First-principles data

r2SCAN meta-GGA predicts that substitutional F at the O site in a-InGaZnO with In:Ga:Zn = 5:1:3 (remark: a learned potential made the glass; not checked against measurements; some sites trap no further electrons; some of its traps are shallow in r2SCAN, and may ionise in a larger cell) has a standard deviation over sites of the transition level (+1/-1) of 0.29 eV.
HSE06 (relaxed in HSE06) gives V_O defect in amorphous In-Ga-Zn oxide, In/Ga/Zn = 4/2/3 (remark: a learned potential made the glass; not checked against measurements; the RPA puts such levels lower in energy; leaves out sites that trap nothing; some of its traps are shallow in r2SCAN, and may ionise in a larger cell) a standard deviation over sites of the transition level (+2/0) of 0.38 eV and a standard deviation over sites of the transition level (+2/0, after any downhill hop at each charge) of 0.30 eV.
DD-PBE0 gives substitutional N at the O site in a-InGaZnO with In:Ga:Zn = 4:1:1 (remark: a learned potential made the glass; not checked against measurements, and a related check on crystals missed; a single hole may be bound too weakly) a standard deviation over sites of the transition level (+1/0) of 0.40 eV, a standard deviation over sites of the transition level (0/-1) of 0.38 eV, a standard deviation over sites of the transition level above valence band (+1/0) of 0.43 eV and a standard deviation over sites of the transition level above valence band (0/-1) of 0.35 eV.
HISS gives interstitial H in non-crystalline In2O3 (remark: a learned potential made the glass; not checked against measurements; some of its traps are shallow in r2SCAN, and may ionise in a larger cell) a standard deviation over sites of the transition level (+1/-1) of 0.29 eV and a standard deviation over sites of the transition level (+1/-1, after any downhill hop at each charge) of 0.28 eV.
HSE06 (relaxed in HSE06) predicts that hydrogen interstitial (H_i) in a-In-Ga-Zn-O with In:Ga:Zn = 2:1:2 (remark: a learned potential made the glass; not checked against measurements; the RPA puts such levels lower in energy) has a standard deviation over sites of the transition level (+1/-1, counting only the hydride at -1) of 0.18 eV.
HISS predicts that F on O's site in amorphous In-Ga oxide (In:Ga = 3:1) (remark: a learned potential made the glass; not checked against measurements; some sites trap no further electrons; some of its traps are shallow in r2SCAN, and may ionise in a larger cell) has a standard deviation over sites of the transition level (+1/-1) of 0.42 eV.
HSE06 hybrid DFT gives Cl_O in low-density a-InGaZnO4 (5.53 g/cm³) (remark: a learned potential made the glass; not checked against measurements; some of its traps are shallow in r2SCAN, and may ionise in a larger cell) a standard deviation over sites of the transition level (+1/-1) of 0.11 eV.
HISS gives N on O's site in amorphous Ga2O3 (remark: a learned potential made the glass; not checked against measurements, and a related check on crystals missed; a single hole may be bound too weakly) a standard deviation over sites of the transition level (+1/0) of 0.54 eV, a standard deviation over sites of the transition level (0/-1) of 0.20 eV, a standard deviation over sites of the transition level above valence band (+1/0) of 0.56 eV and a standard deviation over sites of the transition level above valence band (0/-1) of 0.22 eV.
DD-PBE0 gives hydrogen-occupied oxygen vacancy (one H) in a-In-Ga-Zn-O, metal atomic ratio In:Ga:Zn = 1:2:1 (remark: a learned potential made the glass; not checked against measurements; some of its traps are shallow in r2SCAN, and may ionise in a larger cell) a standard deviation over sites of the transition level (+1/-1) of 0.33 eV and a standard deviation over sites of the transition level (+1/-1, after any downhill hop at each charge) of 0.29 eV.
HSE06 hybrid DFT predicts that a substitutional nitrogen impurity (N_O) in an amorphous oxide of Ga and Zn in the atomic ratio 1:5 (remark: a learned potential made the glass; not checked against measurements, and a related check on crystals missed) has a standard deviation over sites of the transition level (+1/-1) of 0.35 eV and a standard deviation over sites of the transition level above valence band (+1/-1) of 0.36 eV.
HSE06 hybrid DFT predicts that an O vacancy with one H inside, in amorphous GaZnO (cation ratio Ga:Zn = 1:2) (remark: a learned potential made the glass; not checked against measurements; the RPA puts such levels lower in energy; some of its traps are shallow in r2SCAN, and may ionise in a larger cell) has a standard deviation over sites of the transition level (+1/-1) of 0.22 eV and a standard deviation over sites of the transition level (+1/-1, after any downhill hop at each charge) of 0.29 eV.
r2SCAN meta-GGA gives substitutional F at the O site in a-InGaZnO with In:Ga:Zn = 1:3:2 (remark: a learned potential made the glass; not checked against measurements; some of its traps are shallow in r2SCAN, and may ionise in a larger cell) a standard deviation over sites of the transition level (+1/-1) of 0.16 eV.
HSE06 (relaxed in HSE06) predicts that N on O's site in amorphous In-Zn oxide (In:Zn = 5:1) (remark: a learned potential made the glass; not checked against measurements, and a related check on crystals missed) has a standard deviation over sites of the transition level (+1/-1) of 0.30 eV, a standard deviation over sites of the transition level (+1/0) of 0.36 eV, a standard deviation over sites of the transition level (0/-1) of 0.42 eV, a standard deviation over sites of the transition level above valence band (+1/-1) of 0.37 eV, a standard deviation over sites of the transition level above valence band (+1/0) of 0.42 eV and a standard deviation over sites of the transition level above valence band (0/-1) of 0.47 eV.
DD-PBE0 gives an O vacancy holding one H in amorphous In-Ga-Zn oxide (In:Ga:Zn = 2:3:1) (remark: a learned potential made the glass; not checked against measurements; some of its traps are shallow in r2SCAN, and may ionise in a larger cell) a standard deviation over sites of the transition level (+1/-1) of 0.28 eV and a standard deviation over sites of the transition level (+1/-1, after any downhill hop at each charge) of 0.24 eV.
HSE06 hybrid DFT gives a substitutional nitrogen impurity (N_O) in an amorphous oxide of In and Zn in the atomic ratio 1:5 (remark: a learned potential made the glass; not checked against measurements, and a related check on crystals missed) a standard deviation over sites of the transition level (+1/-1) of 0.20 eV and a standard deviation over sites of the transition level above valence band (+1/-1) of 0.22 eV.
HISS predicts that hydrogen interstitial (H_i) in a-In-Ga-Zn-O with In:Ga:Zn = 5:1:6 (remark: a learned potential made the glass; not checked against measurements; some of its traps are shallow in r2SCAN, and may ionise in a larger cell) has a standard deviation over sites of the transition level (+1/-1) of 0.21 eV and a standard deviation over sites of the transition level (+1/-1, after any downhill hop at each charge) of 0.19 eV.
DD-PBE0 gives V_O defect in amorphous In-Ga-Zn oxide, In/Ga/Zn = 2/1/1 (remark: a learned potential made the glass; not checked against measurements; some of its traps are shallow in r2SCAN, and may ionise in a larger cell) a standard deviation over sites of the transition level (+2/0) of 0.35 eV, a standard deviation over sites of the transition level (+2/0, after any downhill hop at each charge) of 0.32 eV and a standard deviation over sites of the transition level (+2/0, with both charges kept at one site) of 0.31 eV.
DD-PBE0 gives interstitial H in amorphous Ga-Zn oxide (Ga:Zn = 2:1) (remark: a learned potential made the glass; not checked against measurements) a standard deviation over sites of the transition level (+1/-1) of 0.20 eV, a standard deviation over sites of the transition level (+1/-1, after any downhill hop at each charge) of 0.21 eV and a standard deviation over sites of the transition level (+1/-1, counting only the hydride at -1) of 0.21 eV.
HSE06 (relaxed in HSE06) gives interstitial H in amorphous In-Ga-Zn oxide (In:Ga:Zn = 2:1:3) (remark: a learned potential made the glass; not checked against measurements; the RPA puts such levels lower in energy) a standard deviation over sites of the transition level (+1/-1, counting only the hydride at -1) of 0.17 eV.
HSE06 hybrid DFT predicts that V_O defect in amorphous In-Ga-Zn oxide, In/Ga/Zn = 1/4/1 (remark: a learned potential made the glass; not checked against measurements; the RPA puts such levels lower in energy; some of its traps are shallow in r2SCAN, and may ionise in a larger cell) has a standard deviation over sites of the transition level (+2/0) of 0.36 eV, a standard deviation over sites of the transition level (+2/0, after any downhill hop at each charge) of 0.34 eV and a standard deviation over sites of the transition level (+2/0, with both charges kept at one site) of 0.36 eV.
r2SCAN meta-GGA gives missing oxygen atom in amorphous In-Zn oxide with an In-to-Zn atomic ratio of 1:3 (remark: a learned potential made the glass; not checked against measurements; the RPA puts such levels lower in energy; leaves out sites that trap nothing; some of its traps are shallow in r2SCAN, and may ionise in a larger cell) a standard deviation over sites of the transition level (+2/0) of 0.29 eV, a standard deviation over sites of the transition level (+2/0, after any downhill hop at each charge) of 0.28 eV and a standard deviation over sites of the transition level (+2/0, with both charges kept at one site) of 0.21 eV.
DD-PBE0 gives a-In-Ga-O (In:Ga = 1:5) containing an H_i defect (remark: a learned potential made the glass; not checked against measurements) a standard deviation over sites of the transition level (+1/-1, counting only the hydride at -1) of 0.20 eV.
HSE06 (relaxed in HSE06) gives oxygen interstitial (O_i) in a-In-Ga-Zn-O with In:Ga:Zn = 10:1:1 (remark: a learned potential made the glass; not checked against measurements, and a related check on crystals missed) a standard deviation over sites of the transition level (0/-2) of 0.17 eV, a standard deviation over sites of the transition level (0/-1) of 0.37 eV, a standard deviation over sites of the transition level (-1/-2) of 0.19 eV, a standard deviation over sites of the transition level above valence band (0/-2) of 0.15 eV, a standard deviation over sites of the transition level above valence band (0/-1) of 0.33 eV and a standard deviation over sites of the transition level above valence band (-1/-2) of 0.22 eV.
HSE06 hybrid DFT predicts that hydrogen-occupied oxygen vacancy (one H) in a-In-Sn-Zn-O, metal atomic ratio In:Sn:Zn = 3:1:2 (remark: a learned potential made the glass; not checked against measurements; the RPA puts such levels lower in energy; some of its traps are shallow in r2SCAN, and may ionise in a larger cell) has a standard deviation over sites of the transition level (+1/-1) of 0.36 eV and a standard deviation over sites of the transition level (+1/-1, after any downhill hop at each charge) of 0.33 eV.